(001)-oriented tetragonal Ta4In surface (I4/m), 5.2 Å thick film by r2SCAN+SOC -> surface energy 2.54 J/m²